Simulation summary

Compound	Symmetry	Case	Functional	Result
tetragonal SrMgPF	P4/nmm, no. 129	-	HSE	ΔHf -2.18 eV/atom
NaDyF4	Pnma	temperature: 300, mass of: Na, mass: 39.1	Boltzmann equation in PET-OMat, on a structure that the potential relaxed and DFT didn't, with Na's mass set to 39.1	proportion of lattice thermal conductivity due to intermode tunnelling at 300 K (Boltzmann transport, ML interatomic potential, modified mass for one element) 34.00 %; 4ph share of the total scattering rate of heat-carrying phonons at 300 K (phonon BTE with an ML potential, mass substitution on one element) 19.0 %; mean free path Λ50 at which the normalized cumulative κ_lat reaches 0.5 (BTE with an ML potential, one element's mass modified, T = 300 K) 3.7 nm; a-axis phonon thermal conductivity κph at T = 300 K (Boltzmann transport, machine-learned force field, one element's mass artificially changed) 1.37 W/m·K; BTE-calculated LTC along the b axis at 300 K using a machine-learned force field with one element assigned a different mass 2.07 W/m·K; phonon thermal conductivity in the c direction at 300 K from the Boltzmann transport equation using a machine-learned interatomic potential, with one element's mass altered 1.05 W/m·K
orthorhombic NaPd3Hg5	Aem2, no. 39	-	r²SCAN	modulus of rigidity 19 GPa; Young modulus 51 GPa
tetragonal Pb4SnSe5	I4/m, no. 87	-	r2SCAN+rVV10	B0 54 GPa
rhombohedral ScTiN2	R-3m, no. 166	-	r2SCAN+rVV10	B0 258 GPa
cubic NaSc3O3N	Pm-3m, no. 221	-	r²SCAN	reflectance contrast between polarisations at 633 nm 0 points; average interband ε2 from 800 to 2500 nm 1.0; average 700–1350 nm optical absorption per particle volume for a small spherical nanoparticle in water 37.3 μm² per μm³; average 400–700 nm optical absorption per particle volume for a small spherical nanoparticle in water 14.8 μm² per μm³
orthorhombic Cs4FeRuO6	Amm2, no. 38	-	r2SCAN+U	density ρ 5.44 g cm⁻³; signed distance to the hull of all other phases (positive above) 66 meV/atom; DOS(EF) 0.31 per eV per atom
KLi2As	Pmmn	-	HSE	theoretical minimum direct band gap 1.38 eV
Zn2Ge3Te5	R3m	-	HSE	theoretical band gap Eg 1.28 eV
tetragonal Y3Pd7Au2	P4/mmm, no. 123	spin-orbit: if heavy	the Boltzmann equation for a metal (on r2SCAN's electron-phonon coupling, with PBEsol's spin-orbit correction)	phonon-limited electrical resistivity at 300 K 9.45 μΩ·cm; lowest principal value of ρe-ph at 300 K from r2SCAN with any correction for spin-orbit interaction 8.57 μΩ·cm; resistivity anisotropy ρ_max/ρ_min (r2SCAN, with any spin-orbit correction) 1.39; r2SCAN electron mean free path at 300 K, including any spin-orbit correction 34.6 nm; Drude relaxation time at 300 K (r2SCAN, with any spin-orbit correction) 43.2 fs; r2SCAN square-wire resistivity ρ (w = 8 nm, T = 300 K, any SOC correction included) 27.4 μΩ·cm
Cd4TeSe3	Pmm2	-	strained cells' levels (r2SCAN, without spin-orbit coupling)	deformation potential Ξ of the conduction band 4.2 eV
trigonal AcMg2Bi2	P-3m1, no. 164	(01-11) surface plane	r2SCAN+rVV10	specific surface energy 0.55 J/m^2